First-principles data

Task: estimate the scalar-relativistic CCSD(T) result for an isolated pair of neutral Ta and Pb atoms (lowest electronic state found, classical scattering by the repulsive part of the potential, by centre-of-mass energy) (remark: not checked against measurements; less sure, as one determinant describes the pair poorly).
Answer: MTCS at 100 eV 5.98 Å² and MTCS at 300 eV 3.90 Å²

Task: estimate the scalar-relativistic LDA result for the isolated neutral Tc–Re diatomic system (lowest-lying state found, classical elastic scattering, repulsive part of the interaction, vs. relative kinetic energy) (remark: not checked against measurements).
Answer: MTCS at 100 eV 4.63 Å², MTCS at 300 eV 3.21 Å², MTCS at 1000 eV 1.93 Å² and MTCS at 3000 eV 1.09 Å²